DFT results

crystal; space group; case; theory; result
orthorhombic ordered Sn0.5Ge0.5S; #31; -; r²SCAN+rVV10 and r²SCAN; "C11 90.6 GPa; C12 17.2 GPa; C13 34.8 GPa; C22 49.5 GPa; C23 15.9 GPa; C33 38.8 GPa"
Y2BiIrO8; Cmmm; at 600 K; DFT-r2SCAN; "third-order anharmonic force in classically sampled thermal configurations as a percent of the harmonic force 21; percent 4-phonon contribution to τ⁻¹ of heat-carrying phonons 11; percentage contribution of tunneling to thermal conductivity 6"
hexagonal H3HoO3; -; -; DFT-r2SCAN; "vibrational free energy F_vib at T = 50 K 165 meV per atom; vibrational free energy F_vib at T = 100 K 164 meV per atom; vibrational free energy F_vib at T = 200 K 157 meV per atom; vibrational free energy F_vib at T = 298 K 144 meV per atom; vibrational free energy F_vib at T = 600 K 76 meV per atom; vibrational free energy F_vib at T = 1000 K -60 meV per atom"
trigonal BiSiTe3; #162; -; r²SCAN+rVV10; "1D u_rms(Bi) at 0 K 0.039 Å; 1D u_rms(Si) at 0 K 0.052 Å; 1D u_rms(Te) at 0 K 0.043 Å"
orthorhombic B5CuO10Tm; #72; temperature: 300 K; DFT-r2SCAN; "grain-interior phonon thermal conductivity parallel to a at 100 nm grain size 2.3 W/m-K; grain-interior phonon thermal conductivity parallel to b at 100 nm grain size 4.0 W/m-K; lattice thermal conductivity along the c axis within a single 100 nm grain 6.8 W/m-K"
orthorhombic OsTe2 (osmium telluride); #58; -; DFT-r2SCAN; constant-volume specific heat capacity at 298 K 0.160 J g⁻¹ K⁻¹
rhombohedral Lu6O12U; -; temperature: 300 K; DFT-r2SCAN; "lattice thermal conductivity κ_L 5.3 W/m-K; isotopically pure lattice thermal conductivity 5.3 W/m-K; lattice thermal conductivity of a polycrystal with 100 nm grains 3.1 W/m-K; lattice component of thermal diffusivity 2.1 mm²/s; constant-volume volumetric heat capacity ρc_v 2.50 MJ/(m³ K); anharmonic phonon linewidth as a percentage of phonon frequency (weighted by heat capacity) 2.1"
rhombohedral Ga7Te10 (gallium telluride); #155; hole transport; DFT-HSE06; "thermoelectric power at 900 K and a carrier density of 1e+18 cm⁻³ 680 μV K⁻¹; thermoelectric power at 900 K and a carrier density of 1e+19 cm⁻³ 485 μV K⁻¹; thermoelectric power at 900 K and a carrier density of 1e+20 cm⁻³ 286 μV K⁻¹; thermoelectric power at 900 K and a carrier density of 1e+21 cm⁻³ 87 μV K⁻¹"
trigonal BaNiO6Te; #149; temperature: 300 K; r²SCAN+U; "ω at 50% κ_ph accumulation (100 nm grains) 95 cm^-1; ω at 90% κ_ph accumulation (100 nm grains) 269 cm^-1"
YZnInTe3; Pnma; -; r²SCAN and r²SCAN+rVV10; static dielectric constant ε_0 28
rhombohedral ordered In1.5Al0.5O3; #148; temperature: 600 K; DFT-r2SCAN; "lattice thermal conductivity κ_L 5.8 W/m-K; isotopically pure lattice thermal conductivity 5.8 W/m-K; lattice thermal conductivity of a polycrystal with 100 nm grains 3.9 W/m-K; lattice component of thermal diffusivity 1.8 mm²/s; constant-volume volumetric heat capacity ρc_v 3.25 MJ/(m³ K); anharmonic phonon linewidth as a percentage of phonon frequency (weighted by heat capacity) 3.8"
YOF; Pbca; -; DFT-r2SCAN; static dielectric constant ε_0 13